Compound	Symmetry	Theory	Result
ZrFeSn	P-62m	r²SCAN	volume 18.2 Å³/atom
HfRh4In3	I4/mmm	r²SCAN	states at the Fermi level per eV per atom of its element (Hf 5d) 0.44; states at the Fermi level per eV per atom of its element (Rh 4d) 0.40; states at the Fermi level per eV per atom of its element (In 5s) 0.034; states at the Fermi level per eV per atom of its element (In 5p) 0.22
Mg6RhZn	I4/mmm	r²SCAN	electrons per atom (filled shells, Rh 4d) 9.0; band centre from the Fermi level (filled shells, Rh 4d) -2.20 eV; electrons per atom (filled shells, Zn 3d) 10; band centre from the Fermi level (filled shells, Zn 3d) -7.78 eV
Cr4GaAl	P4/mmm	r²SCAN	field gradient Vzz (Ga) -2.20 ×10²¹ V/m²; field gradient's asymmetry (Ga) 0.00; quadrupole coupling size (Ga) 9.08 MHz; highest NQR line (Ga) 4.54 MHz; field gradient Vzz (Al) -0.42 ×10²¹ V/m²; field gradient's asymmetry (Al) 0.00